[B2GP-PLYP-D3(BJ)//ωB97X-D3(BJ)] the gas-phase dissociative electron attachment e⁻ + MoO2(Me-amd) → MoO(Me-amd)⁻ + O, Me-amd: N,N'-dimethylacetamidinato (remark: not checked against measurements; a ground state's spin is unsure; spin-contaminated): thermodynamic threshold energy at 0 K = 6.93 eV
[r2SCAN] an extra H atom in amorphous WN, in one cell, at the most stable site, with nearby atoms N 1.03, N 2.38, N 2.49 Å away (remark: a learned potential made the glass): H vibrational frequency (frozen host, lowest of three modes) = 759 cm^-1, H local vibrational mode (LVM) frequency (middle of three, fixed host) = 925 cm^-1, highest of the three local vibrational mode (LVM) frequencies of H in the frozen host = 3289 cm^-1
[optB88-vdW//rev-vdW-DF2] cubic CoSi2(311) surface (Fm-3m, no. 225), outer planes as cut: Si/Si/Co/Si at depths of 0.0/0.8/1.2/1.6 Å (remark: not checked against measurements): surface formation energy (at mid-range chemical potentials) = 1.8 J/m2
[r2SCAN] low-density amorphous InGaZnO4 (4.75 g/cm³), O atom (of a hydroxyl; neighbours Ga at 1.85 Å (which has 4 O), In at 2.22 Å (5 O); H at 0.983 Å; 0.98 Å from the defect) at interstitial H (charge -1; as a hydroxyl; nearest metals Ga at 2.3 Å, In at 2.6 Å, Zn at 3.0 Å, Ga at 3.1 Å and In at 3.1 Å) (remark: not checked against measurements; a learned potential made the glass; metals trap two of the electrons, and in HSE06 such forms are almost never as stable as charge +1; without the cell's charged background, about 0.2 eV higher per unit of positive charge; with the core hole its sign may differ): O 1s BE shift (initial state only) vs. mean O BE of the defect-free film = 0.26 eV, initial-state O 1s core-level binding energy shift relative to the same atom in the defect-free structure = 0.53 eV
[harmonic transition-state theory on RPBE//rev-vdW-DF2] the reaction Ta(HCl)NCl* → TaNCl* + HCl* on N-terminated ε-TaN(10-11) (remark: a reactant or product has no intact minimum): log10(k_f/s⁻¹) at 200 °C = 11.6, log10(k_f/s⁻¹) at 300 °C = 11.9, log10(k_f/s⁻¹) at 400 °C = 12.1
[RPBE//rev-vdW-DF2] reaction Co(Me-amd)2* + H* → Co(Me-amd)* + HMe-amd* on Al/Co-terminated CoAl(110), HMe-amd: N,N'-dimethylacetamidine, Me-amd: N,N'-dimethylacetamidinate (remark: this method puts whole depositions too far uphill): reaction energy E_rxn, non-interacting separate adsorbates = 0.13 eV
[r2SCAN+rVV10] one Na atom on free-standing graphene with a single C vacancy, at 2% biaxial tension, where it lands, in a periodic sheet of 71 atoms: φ on the metal-atom side = 3.64 eV
[RPBE] W3 cluster on Cu(111), lowest form found, unreacted with the surface (remark: the same calculation in r2SCAN+rVV10 missed its lab check): E_b/n relative to isolated adatoms (positive = attractive) = 2.31 eV, binding energy of one atom to the rest of the adsorbed cluster, relative to an isolated adatom (positive if bound) = 3.74 eV, energy per atom above the bulk-metal reference = 2.73 eV, average binding energy per atom of the supported cluster, free-atom reference (positive = bound) = 4.93 eV
[PBEsol on rescaled r2SCAN geometries] cubic RhAl (Pm-3m, no. 221), F at a vacancy trap on the Al sublattice, F next to 8 Rh and 6 Al (remark: not checked against measurements): binding energy E_b between the vacancy and the F interstitial (zero-point vibrations omitted, positive if binding is favourable) = 1.76 eV, trapping energy of interstitial fluorine at the vacancy (positive if trapping is favourable, including r2SCAN zero-point energy) = 1.80 eV
[PBEsol on HSE06 geometries] 4H-SiC (P63mc), interstitial Fe, 4H polytype, charge -1, spin 1/2, about C1 symmetry, nucleus: Si with 4 C at 1.88 to 2.00 Å and 1 Fe at 2.22 Å, 2.22 Å from the atom with the most spin: spin density integrated over the atom's Voronoi cell = 0.013 electrons
[RPBE] single Ru adatom on a monolayer of Ru adopting the in-plane lattice of Mo(110) (remark: the same calculation in r2SCAN+rVV10 missed its lab check on metal adatoms; probably depends on the cell's size; the added element's arrangement is assumed): ΔE_ads from the free atom (negative = exothermic) = -4.923 eV
[r2SCAN+rVV10] tetragonal (P42/nmc) ZrO2:Ca with Ca at a cation-site fraction of 3.12% and compensating V_O at an O-site fraction of 1.56%, clamped to the polar phase's (001) plane at -3% biaxial strain, in its own lowest orientation, one quasi-random Zr31CaO63 cell: average Z*_Born(Ca) = 2.55 e, average Z*_Born(Zr) = 5.43 e, average Z*_Born(O) = -2.71 e
[PBEsol] β-Si3N4(0001) with 6.0 NH2 and 6.0 NH per nm², band of the rock of NH2 bonded to Si (2 modes per cell) at the reacting site before the step N-H* + SiMe2(NMe2)2 → N-SiMe2(NMe2)* + HNMe2, 1.5 nm² cell (remark: such values missed their lab check in r2SCAN+rVV10; less sure, as it couples to atoms that were held): intensity-weighted band centre (harmonic) = 882 cm^-1
[ωB97M-V//ωB97X-D3(BJ)] SiCl2(NSi2H6) + Cl⁺ + 2e⁻ channel in the electron ionization of gas-phase SiCl3(NSi2H6) (remark: not checked against measurements): thermodynamic threshold energy at 0 K = 17.85 eV
[r2SCAN with HSE06 band edges] c-BP, point defect La_{B} (remark: not converged with the cell's size; unreliable, as a larger cell changes the relaxation energy greatly): average vibrational quantum for electron capture by a centre of charge +1 = 49 meV
[HSE06 on r2SCAN geometries] amorphous In-Ga-Zn oxide (In:Ga:Zn = 1:3:2), O atom (neighbours Ga at 1.84 Å (which has 4 O), Ga at 1.84 Å (3 O), Zn at 2.09 Å (5 O); 2.59 Å from the defect) at an O vacancy (charge +1; the missing O was bonded to 1 In, 1 Ga and 2 Zn; nearest metals Ga at 1.6 Å, Zn at 1.8 Å, In at 2.6 Å, Zn at 2.8 Å and Ga at 3.4 Å) (remark: a learned potential made the glass; this form is never the stable one in HSE06): atomic s spin population ρ_s in the PAW sphere = 0.004 electrons, on-site p spin magnetisation within the PAW radius = 0.057 electrons
[r2SCAN-D4/SMD//B3LYP-D4 with no outer waters] NO2⁻ binding to [Fe(H2O)6]³⁺ in water (giving [Fe(NO2)(H2O)5]²⁺ + H2O), ligand, in any protonation state: nitrite (remark: the same calculation in ωB97M-V/SMD missed its lab check; the method's mean absolute error on like measurements is 8.8 log units): log10 K_assoc at T = 25 °C = 11.0
[LAK with a full core hole on r2SCAN geometries] non-crystalline In–Ga–Zn oxide with [In]:[Ga]:[Zn] = 2:1:1, O atom (neighbours Zn at 2.00 Å (which has 5 O), Zn at 2.03 Å (4 O), In at 2.11 Å (5 O), In at 2.19 Å (5 O)), defect-free, quenched sample 4, 1 eV broadening, energy scale calibrated to ZnO's measured peak (remark: not checked against measurements; a learned potential made the glass): peak absorption cross section at the oxygen K edge (1st peak out of 4) = 0.79 Mb, σ_abs at O K-edge peak 2 of 4 = 0.74 Mb, O K-edge XAS peak height (absolute cross section, 3rd of 4 peaks) = 0.71 Mb, O K-edge XAS peak cross-section (peak 4 of 4) = 0.44 Mb
[PBEsol] wurtzite-type Al0.75Sc0.25N with magnesium substituted on 8.33% and titanium on 8.33% of the cation sites, stress-free, one quasi-random Al28Sc12Ti4Mg4N48 cell (remark: the same calculation in r2SCAN+rVV10 missed its lab check): ε_xx^∞ (x ⊥ c) = 5.61, high-frequency dielectric constant parallel to the c axis = 6.04
[scalar-relativistic r2SCAN] H + F system (two neutral atoms in free space), lowest electronic state found, classical scattering by the repulsive part of the potential, by centre-of-mass energy (remark: not checked against measurements): elastic momentum-transfer cross section Q_m at 100 eV = 0.362 Å², elastic momentum-transfer cross section Q_m at 300 eV = 0.156 Å², elastic momentum-transfer cross section Q_m at 1000 eV = 0.0423 Å²
[r2SCAN] monoclinic (P21/c) HfO2 with Ca on 6.25% of the cation sites and compensating vacancies on 3.12% of the O sites, stress-free, one quasi-random Hf30Ca2O62 cell (remark: not checked against measurements): energy above the polar orthorhombic phase (Pca2_1) = -43.1 meV per formula unit
[HSE06+rVV10 on r2SCAN+rVV10 geometries] one Ni atom on free-standing monolayer 1H-MoTe2 with one Mo vacancy, where it lands, in a periodic sheet of 62 atoms (remark: the spin state depends on the k-mesh): HOMO energy relative to the vacuum level on the atom's side = -5.10 eV, LUMO energy relative to the vacuum level on the atom's side = -4.33 eV
[HSE06] cubic BAs, point defect V_{B}, in its lowest form at each charge (remark: the spin is unsure; not checked against measurements): ε(-1/-2) − E_VBM at ΔV/V = -1.5% (hydrostatic) = 1.164 eV, ε(-1/-2) − E_VBM at ΔV/V = +1.5% (hydrostatic) = 1.165 eV, E_v-referenced -1/-2 charge-state transition energy at -2% biaxial strain in the (001) plane, most favourable orientation = 1.163 eV, E_v-referenced -1/-2 charge-state transition energy at +2% biaxial strain in the (001) plane, most favourable orientation = 0.927 eV, defect level E(-1/-2) − E_v in the most stable orientation, uniaxially stressed along [110] to -1% strain = 1.059 eV, defect level E(-1/-2) − E_v in the most stable orientation, uniaxially stressed along [110] to +1% strain = 1.121 eV
[rev-vdW-DF2] Ru(0001) slab with a single Co-for-Ru substitution at 2.1 Å depth: height of Co relative to the top atomic plane of the clean surface = -2.07 Å, distance of Co from the ideal lattice position = 0.01 Å, distance from the cobalt atom to its nearest ruthenium neighbor = 2.55 Å, Bader charge on Co = 0.12 e, max. host atom displacement = 0.05 Å